Crystal; Space group; System; Functional; Remark; Principal ¹⁷O hyperfine value (smallest in size) [MHz]; Principal ¹⁷O hyperfine value (middle in size) [MHz]; Principal ¹⁷O hyperfine value (largest in size) [MHz]; Core-polarization part of the isotropic ¹⁷O hyperfine coupling [MHz]
HfSiO4; I41/amd; La on Hf's site next to Si on Hf's site, charge -2, spin 1/2, about C1 symmetry, nucleus: O with 2 Si at 1.64 to 1.77 Å and 1 La at 2.41 Å, 1.77 Å from the atom with the most spin; HSE06; -; -36.9; -37.2; -64.0; 6.39
monoclinic HfO2; P21/c; Al on Hf's site next to Sc on Hf's site, charge -1, spin 1/2, about C1 symmetry, nucleus: O with 3 Hf at 2.10 to 2.14 Å and 1 O at 2.16 Å, 2.16 Å from the atom with the most spin; HSE06; this charge is never the stable one; -12.6; -13.0; -190; 50.4
monoclinic zirconia; -; Ta_Zr–Mg_Zr complex, charge 0, spin 1/2, about C1 symmetry, nucleus: O with 3 Zr at 2.03 to 2.18 Å, 2.92 Å from the atom with the most spin; HSE06; this charge is never the stable one; 0.27; 0.61; -12.6; 3.56
rock salt magnesium oxide; -; Cr_Mg center, charge 0, spin 2, about D4h symmetry, nucleus: O with 5 Mg at 2.05 to 2.11 Å and 1 Cr at 2.17 Å, 2.17 Å from the atom with the most spin, mean of 4 alike; HSE06; -; -7.92; -8.21; -9.81; 0.95